At the transition-state theory with Eckart tunneling on PBE0-D3(BJ)//ωB97X-D3(BJ) level, the gas-phase protolysis WOF4 + CH3CH2OH → WO(CH3CH2O)F3 + HF (remark: the same calculation in ωB97M-V missed its lab check on rates; overstated, as the saddle lies below the reactants) shows a log10 of the high-pressure-limit rate constant (cm³ molecule⁻¹ s⁻¹) at 100 °C of -14.1, a log10 of the high-pressure-limit rate constant (cm³ molecule⁻¹ s⁻¹) at 200 °C of -14.2, a log10 of the high-pressure-limit rate constant (cm³ molecule⁻¹ s⁻¹) at 300 °C of -14.3 and a log10 of the high-pressure-limit rate constant (cm³ molecule⁻¹ s⁻¹) at 400 °C of -14.3.

At the transition-state theory with Eckart tunneling on PBE0-D3(BJ)//ωB97X-D3(BJ) level, the gas-phase formation of CoHCl and SiH<sub>3</sub>SiH<sub>2</sub>Cl from CoCl<sub>2</sub> and Si<sub>2</sub>H<sub>6</sub> via ligand exchange (remark: not checked against measurements) shows a log10 of the high-pressure-limit rate constant (cm³ molecule⁻¹ s⁻¹) at 100 °C of -19.4, a log10 of the high-pressure-limit rate constant (cm³ molecule⁻¹ s⁻¹) at 200 °C of -18.2, a log10 of the high-pressure-limit rate constant (cm³ molecule⁻¹ s⁻¹) at 300 °C of -17.3 and a log10 of the high-pressure-limit rate constant (cm³ molecule⁻¹ s⁻¹) at 400 °C of -16.7.

According to BEEF-vdW on rev-vdW-DF2 geometries, an ordered monolayer of the alcohol C12H26O (R-OH → RO* + ½ H2, R = dodecyl) on bare Al(111) (4.15 molecules per nm², 2 per cell) (remark: not checked against measurements) has a work function of the surface without the monolayer of 4.27 eV.

According to PBEsol, O_i at the Σ5 (310)[001] STGB of CsCl-type NiAl (areal solute density 1/0.78 nm⁻²) (remark: not checked against measurements) has a Rice-Wang change in work of separation per solute atom, solute at its most stable site on either fracture surface (negative if embrittling) of -1.60 eV.

At the RPBE level, copper dialuminide (CuAl<sub>2</sub>) (I4/mcm, tetragonal) (C16, tension ∥ [001], all other σ<sub>ij</sub> = 0) (remark: the same calculation in r2SCAN missed its lab check; the functionals may not fail in the same way) shows an ideal tensile strength σ<sub>ideal</sub> at the first Cauchy stress maximum of 7.42 GPa.

At the RPBE on r²SCAN+rVV10 geometries level, a short-circuited Ag(001)/PbZr<sub>0.5</sub>Ti<sub>0.5</sub>O<sub>3</sub>(001)/Ag(001) capacitor with a tetragonal P4mm film (16 cation planes thick, ending in (Zr,Ti)O2 below and PbO above, ordered alloy, fcc Ag strained to fit the film, single domain, polarized toward the top interface) (remark: the same calculation in HSE06 missed its lab check; sensitive to the k-mesh) shows an n-type SBH (polarization away from the interface) of 1.79 eV, an E<sub>C</sub> − E<sub>F</sub> at the interface that the polarisation points towards of 1.08 eV, a Φ<sub>p</sub> (P pointing away from the interface) of 0.71 eV and a hole barrier height for polarization directed toward the interface of 1.42 eV.

According to a mean-field microkinetic model on rev-vdW-DF2 (worse than guessing on published processes), the Ir(acac)3/Al(CH<sub>3</sub>)<sub>2</sub>Cl/H<sub>2</sub> thermal ALD process for IrAl on Al/Ir-terminated IrAl(110) (doses: 10 Pa for 2 s then 100 Pa for 10 s then 100 Pa for 10 s, with 5 s purges, acac: acetylacetonate) (remark: this model missed its lab check; the model has no sink for the precursor's carbon, so any that stays limits growth; some by-products' volatility is assumed; saturation is unsure, as dense layers rebuild the surface; no growth of IrAl; that may be false, as this functional puts deposition too far uphill; not yet steady) has a net growth per cycle (GPC) of Al at 300 °C of 0.11 atoms/nm² and a net growth per cycle (GPC) of Al at 400 °C of 0.054 atoms/nm².

At the PBE0-D3(BJ)/SMD//B3LYP-D4 level, H<sub>2</sub>O<sub>2</sub> oxidation of the Si-H bond in SiH(NH<sub>2</sub>)<sub>2</sub>-H, a cluster model of hydrogen-rich nitride or polysilazane, in water (3 additional explicit water molecules, 1 M etchant, stepwise oxidation) (remark: this method missed its lab check; the change with temperature is unreliable) shows a log₁₀(k<sub>TST</sub>/s⁻¹) per bond (80 °C, [etchant] = 1 M) of 2.6.

At the r2SCAN level, an O atom (bonded to 2 Ga and 1 Zn; 3.01 Å from the defect) at an O vacancy holding two H (charge +2; as one H on metal and a hydroxyl; the missing O was bonded to 1 In, 1 Ga and 1 Zn; nearest metals Zn at 1.9 Å, Ga at 2.1 Å, In at 2.9 Å, Ga at 3.3 Å and Ga at 3.3 Å) in amorphous In-Ga-Zn-O (In:Ga:Zn = 1:2:1) (remark: such values missed their lab check; a learned potential made the glass) shows a ¹⁷O QCC (C_Q) of 5.09 MHz and a quadrupolar asymmetry parameter η<sub>Q</sub> of 0.38.

At the r²SCAN+rVV10 on rescaled r²SCAN geometries level, I hopping between interstitial positions in cobalt monosilicide (CoSi) (P2<sub>1</sub>3, cubic) (at the energy minimum I displaces one Si atom and sits on its lattice site) (remark: not checked against measurements; the small cell strains the interstitial, raising its energy; the small cell strains the saddle, raising its energy) shows a migration barrier for 3D diffusion without ZPE correction of 2.73 eV and an E<sub>m</sub> for 3D diffusion (incl. r2SCAN ZPE) of 2.73 eV.

According to r2SCAN, an O atom (bonded to 2 Ga and 1 Zn; 3.53 Å from the defect) at an O vacancy holding two H (charge +2; as one H on metal and a hydroxyl; the missing O was bonded to 3 Ga and 1 Zn; nearest metals Ga at 1.8 Å, Ga at 2.0 Å, Ga at 2.4 Å, Zn at 2.7 Å and Ga at 3.5 Å) in amorphous In-Ga-Zn-O (In:Ga:Zn = 1:4:1) (remark: such values missed their lab check; a learned potential made the glass) has a ¹⁷O QCC (C_Q) of 6.30 MHz and a quadrupolar asymmetry parameter η<sub>Q</sub> of 0.34.

At the ωB97M-V//ωB97X-D3(BJ) level, the gas-phase dissociative ionization e⁻ + CoCp(CO)(NCMe) → CoCp(NCMe)⁺ (rearranged) + CO + 2 e⁻ (NCMe: acetonitrile) (remark: not checked against measurements; a ground state's spin is unsure) shows a reaction threshold energy from thermochemistry at 0 K of 6.47 eV.